With r2SCAN+D3(BJ), we obtain for InGeO3 in P-31m a lowest q = 0 optical phonon frequency ν_opt (minus sign if imaginary) of 81.73 1/cm, a mean κ_lat (T = 300 K) of 21.41 W m-1 K-1, an in-plane (⊥ c) lattice thermal conductivity at room temperature of 23.38 W m-1 K-1 and a lattice thermal conductivity (κxx + κyy + κzz)/3 at room temperature with one isotope per element of 21.62 W m-1 K-1.
Calculations on ZrAs2O6F2 in P-3m1 (at 6 GPa) with r2SCAN+D3(BJ) (remark: doubtful: two programs disagree under rVV10) yield a lowest q = 0 optical phonon frequency ν_opt (minus sign if imaginary) of 67.74 1/cm.
With r2SCAN meta-GGA, we obtain for Pt2Si in Immm (on the lattice of Cu2Si) a lowest q = 0 optical phonon frequency ν_opt (minus sign if imaginary) of 119.8 1/cm.
With DFT (PBEsol), we obtain for ScNbMn2 in P4/mmm a lowest q = 0 optical phonon frequency ν_opt (minus sign if imaginary) of 131.9 1/cm.
With rVV10, we obtain for ordered ZrS1.5Te0.5 in Pm a lowest q = 0 optical phonon frequency ν_opt (minus sign if imaginary) of 68.37 1/cm.
With r2SCAN+D3(BJ), we obtain for TiAs2O6Br2 in P-3 (remark: doubtful: the cells may differ in a second way, such as a distortion that only some of them made, so their differences needn't come from the stated change) a lowest q = 0 optical phonon frequency ν_opt (minus sign if imaginary) of 42.92 1/cm.
Calculations on Au3In4 in R-3m with MACE-MPA-0 (machine-learned potential) yield a lowest q = 0 optical phonon frequency ν_opt (minus sign if imaginary) of 32.56 1/cm.
Calculations on Sb2Se3 in R-3c with r2SCAN meta-GGA yield a lowest q = 0 optical phonon frequency ν_opt (minus sign if imaginary) of 11.41 1/cm.
Calculations on In5Al2P4As3 in R3m (biaxially strained by +0.8% in the (0001) plane) with r2SCAN meta-GGA yield a lowest q = 0 optical phonon frequency ν_opt (minus sign if imaginary) of 30.67 1/cm.
With r2SCAN meta-GGA, we obtain for chalcopyrite AgGaS2 in I-42d (-1.5% uniaxial strain along [001]) a lowest q = 0 optical phonon frequency ν_opt (minus sign if imaginary) of 33.41 1/cm, an average ε∞ of 6.231 and a mean long-wavelength refractive index of 2.496. Experimentally, unstrained AgGaS2 (chalcopyrite, I-42d) has an electronic permittivity of 5.7 and a refractive index of 2.4 (mid-infrared).
Calculations on Mn2C in I4/mcm with DFT (PBEsol) yield a lowest q = 0 optical phonon frequency ν_opt (minus sign if imaginary) of 109.5 1/cm.
With SevenNet-l3i5 (machine-learned potential), we obtain for CdBe3Se3Te in R3m a lowest q = 0 optical phonon frequency ν_opt (minus sign if imaginary) of 68.04 1/cm.
With PET-MAD-S 1.6 (machine-learned potential), we obtain for BeSe in P42/mnm (-2% uniaxial strain parallel to [001]) a lowest q = 0 optical phonon frequency ν_opt (minus sign if imaginary) of 41.88 1/cm, a mean κ_lat (T = 300 K) of 40.02 W m-1 K-1, an in-plane (⊥ c) lattice thermal conductivity at room temperature of 32.52 W m-1 K-1, a lattice thermal conductivity parallel to c (300 K) of 55.04 W m-1 K-1 and a lattice thermal conductivity (κxx + κyy + κzz)/3 at room temperature with one isotope per element of 52.95 W m-1 K-1.
With DFT-LDA, we obtain for SnC2O4 in C2/c a lowest q = 0 optical phonon frequency ν_opt (minus sign if imaginary) of 73.20 1/cm.
With DFT (PBEsol), we obtain for BaSr5SPo3Te2 in Cm a lowest q = 0 optical phonon frequency ν_opt (minus sign if imaginary) of 36.42 1/cm.
With PET-OMat-S (machine-learned potential), we obtain for ZrAlN2 in I41/amd a lowest q = 0 optical phonon frequency ν_opt (minus sign if imaginary) of 24.14 1/cm.